First-principles data

r²SCAN + T-matrix and Boltzmann transport predicts that Mg at an interstitial site (Mg_{i}) in C in Fd-3m (neutral defects at 1e20 cm⁻³) (remark: this method missed its lab check) has an average inverse phonon lifetime due to defects at 4 THz of 2.2 ns⁻¹, an average inverse phonon lifetime due to defects at 6 THz of 23 ns⁻¹, an average inverse phonon lifetime due to defects at 8 THz of 300 ns⁻¹, an average inverse phonon lifetime due to defects at 12 THz of 280 ns⁻¹, an average inverse phonon lifetime due to defects at 16 THz of 240 ns⁻¹ and an average inverse phonon lifetime due to defects at 24 THz of 200 ns⁻¹.
HSE06 (partly with r²SCAN force constants) + T-matrix and Boltzmann transport gives a Pt-for-C substitution (PtC) in beta-SiC (neutral defects at 1e20 cm⁻³) (remark: the same calculation in r2SCAN missed its lab check; from a small supercell, whose images affect the defect strongly) an average inverse phonon lifetime due to defects at 2 THz of 7.5 ns⁻¹, an average inverse phonon lifetime due to defects at 3 THz of 690 ns⁻¹, an average inverse phonon lifetime due to defects at 4 THz of 170 ns⁻¹, an average inverse phonon lifetime due to defects at 6 THz of 68 ns⁻¹, an average inverse phonon lifetime due to defects at 8 THz of 120 ns⁻¹ and an average inverse phonon lifetime due to defects at 12 THz of 130 ns⁻¹.
PBEsol (partly with r²SCAN force constants) + T-matrix and Boltzmann transport gives a vacancy on O's site in ZnInGaO4 in R3m (ordered model, (1 Zn + 3 In)-coordinated O site, charge +2, no free-carrier scattering, 1e20 defects/cm³) (remark: the same calculation in r2SCAN missed its lab check on dopants that give free carriers; the defect's scattering is probably a little low; the real, disordered material conducts heat much less well; a lower structure may have been missed; this charge state may not be the stable one) an average inverse phonon lifetime due to defects at 0.5 THz of 0.034 ns⁻¹, an average inverse phonon lifetime due to defects at 1 THz of 0.59 ns⁻¹, an average inverse phonon lifetime due to defects at 1.5 THz of 4.0 ns⁻¹, an average inverse phonon lifetime due to defects at 2 THz of 26 ns⁻¹, an average inverse phonon lifetime due to defects at 3 THz of 50 ns⁻¹ and an average inverse phonon lifetime due to defects at 4 THz of 57 ns⁻¹.
PBEsol (partly with r²SCAN force constants) + T-matrix and Boltzmann transport gives a Sn-for-Zn substitution (SnZn) in B4 ZnO (defects of charge +2 at 1 × 10²⁰ cm⁻³, no scattering by free electrons or holes) (remark: the same calculation in r2SCAN missed its lab check on dopants that give free carriers; the defect's scattering is probably a little low; the change in the bonds probably reaches beyond the atoms calculated) an average inverse phonon lifetime due to defects at 1.5 THz of 5.1 ns⁻¹, an average inverse phonon lifetime due to defects at 2 THz of 35 ns⁻¹, an average inverse phonon lifetime due to defects at 3 THz of 48 ns⁻¹ and an average inverse phonon lifetime due to defects at 4 THz of 35 ns⁻¹.
PBEsol (partly with r²SCAN force constants) + T-matrix and Boltzmann transport predicts that F at an interstitial site (F_{i}) in corundum (Al2O3) (defects of charge -1 at 1 × 10²⁰ cm⁻³, no scattering by free electrons or holes) (remark: the same calculation in r2SCAN missed its lab check on dopants that give free carriers; the defect's scattering is probably a little low) has an average inverse phonon lifetime due to defects at 2 THz of 0.59 ns⁻¹, an average inverse phonon lifetime due to defects at 3 THz of 3.2 ns⁻¹, an average inverse phonon lifetime due to defects at 4 THz of 15 ns⁻¹, an average inverse phonon lifetime due to defects at 6 THz of 93 ns⁻¹, an average inverse phonon lifetime due to defects at 8 THz of 110 ns⁻¹ and an average inverse phonon lifetime due to defects at 12 THz of 150 ns⁻¹.
r²SCAN + T-matrix and Boltzmann transport gives Mo at an interstitial site (Mo_{i}) in zinc-blende GaAs (neutral defects at 1e20 cm⁻³) (remark: this method missed its lab check) an average inverse phonon lifetime due to defects at 0.5 THz of 0.057 ns⁻¹, an average inverse phonon lifetime due to defects at 1 THz of 1.4 ns⁻¹, an average inverse phonon lifetime due to defects at 1.5 THz of 19 ns⁻¹, an average inverse phonon lifetime due to defects at 2 THz of 130 ns⁻¹, an average inverse phonon lifetime due to defects at 3 THz of 100 ns⁻¹ and an average inverse phonon lifetime due to defects at 4 THz of 96 ns⁻¹.
PBEsol (partly with r²SCAN force constants) + T-matrix and Boltzmann transport predicts that a Zr-for-Ga substitution (ZrGa) in beta-Ga2O3 (Ga_oct site, charge state +1, n_def = 1 × 10²⁰ cm⁻³, scattering by free carriers not included) (remark: the same calculation in r2SCAN missed its lab check on dopants that give free carriers; the defect's scattering is probably a little low; the longest shear waves are probably too slow) has an average inverse phonon lifetime due to defects at 1 THz of 0.22 ns⁻¹.
r²SCAN + T-matrix and Boltzmann transport gives a H-for-O substitution (HO) in MgO in Fm-3m (defects of charge +1 at 1 × 10²⁰ cm⁻³, no scattering by free electrons or holes) (remark: this method missed its lab check on dopants that give free carriers; the defect's scattering is probably a little low) an average inverse phonon lifetime due to defects at 2 THz of 0.38 ns⁻¹, an average inverse phonon lifetime due to defects at 3 THz of 1.9 ns⁻¹, an average inverse phonon lifetime due to defects at 4 THz of 5.1 ns⁻¹, an average inverse phonon lifetime due to defects at 6 THz of 17 ns⁻¹, an average inverse phonon lifetime due to defects at 8 THz of 54 ns⁻¹ and an average inverse phonon lifetime due to defects at 12 THz of 96 ns⁻¹.